DFT results

According to GGA-PBEsol, the band of the O-H stretch of OH bonded to Si (one mode per cell) at the reacting site after the step O-H* + O-Hf(NEtMe)3* → (O)2Hf(NEtMe)2* + HNEtMe (earlier: Hf(NEtMe)4 binds at O-H and loses NEtMe as HNEtMe) on amorphous SiO2 with 4.1 OH/nm² (supercell cross-section 1.5 nm²) (remark: not checked against measurements; one small patch, and a learned potential made the glass; the product may have lower forms) has an infrared band strength per cell for out-of-plane polarisation of 0.0 km/mol.

According to PBE0-D3(BJ)//ωB97X-D3(BJ), the gas-phase dissociative electron attachment e⁻ + AlMe2(acac) → AlMe(acac) + CH3⁻ (acac: acetylacetonato) (remark: not checked against measurements) has a thermochemical threshold Eth(0 K) of 3.68 eV.

At the HSE06 on r2SCAN+rVV10 geometries level, Zr in place of Hf at the 180° domain wall on (100) in polar orthorhombic (Pca21) HfO2 (with the tetragonal pattern reversed and the polar layers in register, charge 0, defect at (0, 0, 0) of the non-polar parent's cell, one defect per 51 Å² of wall, wall moving with oxygen crossing the cation plane) (remark: not checked against measurements) shows a ΔE‡ of the domain-wall step through the defect, easier direction of 0.088 eV, an activation energy for the domain wall to step through the defect (harder direction) of 0.107 eV, an overall energy barrier for the domain wall to pass the defect, easier direction of 0.126 eV, an overall activation energy for the domain wall to cross the defect, harder direction of 0.130 eV and an energy barrier for moving the defect-free domain wall over the same wall area of 0.097 eV.

At the scalar-relativistic r2SCAN level, an isolated pair of neutral Al and Cs atoms (lowest electronic state found, spin-unrestricted) shows a ⟨S²⟩ at 0.25 Å of 2.00, a ⟨S²⟩ at 0.3 Å of 2.00, a ⟨S²⟩ at 0.35 Å of 2.01, a ⟨S²⟩ at 0.4 Å of 2.01, a ⟨S²⟩ at 0.45 Å of 2.02 and a ⟨S²⟩ at 0.5 Å of 6.01.